DFT results

bare, unpassivated (101) surface of the anatase polymorph of TiO2, C atom (in C4F6; bonded to 2 F and 2 C; one of 2 alike) of reacted hexafluorobutadiene (rearranged), coverage 0.86 per nm²; r²SCAN+rVV10 (remark: other products may be lower); smallest bond length d(C–F): 1.34 Å; length of the longest carbon–fluorine bond: 1.35 Å; smallest bond length d(C–C): 1.50 Å; maximum C–C bond length: 1.57 Å; vertical offset Δz from the highest non-H atom of the pre-adsorption surface: 3.2 Å